Computed values

- film of B1 LiF(100) on cubic AlAs(100): r²SCAN+rVV10 with HSE06 band edges valence band offset Ev(LiF) − Ev(AlAs) -6.26 eV, conduction band offset Ec(LiF) − Ec(AlAs) 3.61 eV
- film of tetragonal MgF2(100) on tetragonal BaTiO3(100): r²SCAN+rVV10 with HSE06 band edges valence band offset Ev(MgF2) − Ev(BaTiO3) -3.53 eV, conduction band offset Ec(MgF2) − Ec(BaTiO3) 2.81 eV
- film of cubic KMgF3(100) on orthorhombic AgCuS(010): r²SCAN+rVV10 with HSE06 band edges valence band offset Ev(KMgF3) − Ev(AgCuS) -3.30 eV, conduction band offset Ec(KMgF3) − Ec(AgCuS) 5.37 eV
- film of cubic CdSe(110) on β-SiB3(010): r²SCAN+rVV10 with HSE06 band edges valence band offset Ev(CdSe) − Ev(SiB3) -0.175 eV, conduction band offset Ec(CdSe) − Ec(SiB3) -0.974 eV
- R-3m CdCl2(0001) on Cmcm Ta3N5(001): r²SCAN+rVV10 with HSE06 band edges valence band offset Ev(CdCl2) − Ev(Ta3N5) -4.02 eV, conduction band offset Ec(CdCl2) − Ec(Ta3N5) -1.39 eV
- film of rhombohedral SmSI(0001) on hexagonal AlN(10-10): r²SCAN+rVV10 with HSE06 band edges (remark: 4f levels left out) valence band offset Ev(SmSI) − Ev(AlN) -0.178 eV, conduction band offset Ec(SmSI) − Ec(AlN) -2.65 eV
- film of cubic NaCl(110) on monoclinic Te2O5(001), lattice match 2: r²SCAN+rVV10 with HSE06 band edges valence band offset Ev(NaCl) − Ev(Te2O5) 0.688 eV, conduction band offset Ec(NaCl) − Ec(Te2O5) 4.04 eV
- film of corundum-type Cr2O3(0001) on rhombohedral Al2O3(0001): r²SCAN+rVV10 with HSE06 band edges valence band offset Ev(Cr2O3) − Ev(Al2O3) 1.35 eV, conduction band offset Ec(Cr2O3) − Ec(Al2O3) -2.30 eV
- film of orthorhombic Ca2SiO4(010) on tetragonal Sr3SiO5(110): r²SCAN+rVV10 with HSE06 band edges valence band offset Ev(Ca2SiO4) − Ev(Sr3SiO5) -1.17 eV, conduction band offset Ec(Ca2SiO4) − Ec(Sr3SiO5) -0.848 eV
- film of cubic ZnS(110) on tetragonal AgAlS2(101), lattice match 2: r²SCAN+rVV10 with HSE06 band edges valence band offset Ev(ZnS) − Ev(AgAlS2) 0.179 eV, conduction band offset Ec(ZnS) − Ec(AgAlS2) 0.391 eV
- film of trigonal MgBr2(0001) on rhombohedral YOF(0001), lattice match 2: r²SCAN+rVV10 with HSE06 band edges valence band offset Ev(MgBr2) − Ev(YOF) -0.335 eV, conduction band offset Ec(MgBr2) − Ec(YOF) -1.53 eV
- C2/c BiVO4(010) on R-3c TeO3(01-12): r²SCAN+rVV10 with HSE06 band edges valence band offset Ev(BiVO4) − Ev(TeO3) 1.27 eV, conduction band offset Ec(BiVO4) − Ec(TeO3) 1.27 eV
- F-43m NdPdBi(110) on I-42d ZnCN2(110): r²SCAN+rVV10 with HSE06 band edges (remark: 4f levels left out) valence band offset Ev(NdPdBi) − Ev(ZnCN2) 2.85 eV, conduction band offset Ec(NdPdBi) − Ec(ZnCN2) -1.86 eV
- film of cubic GaP(110) on tetragonal CuAlS2(110): r²SCAN+rVV10 with HSE06 band edges valence band offset Ev(GaP) − Ev(CuAlS2) 0.656 eV, conduction band offset Ec(GaP) − Ec(CuAlS2) -0.267 eV
- film of cubic MgS(100) on cubic BaO(100): r²SCAN+rVV10 with HSE06 band edges valence band offset Ev(MgS) − Ev(BaO) -0.954 eV, conduction band offset Ec(MgS) − Ec(BaO) -0.346 eV
- film of tetragonal Ba2SnO4(001) on tetragonal CaO2(001): r²SCAN+rVV10 with HSE06 band edges valence band offset Ev(Ba2SnO4) − Ev(CaO2) 1.05 eV, conduction band offset Ec(Ba2SnO4) − Ec(CaO2) 0.366 eV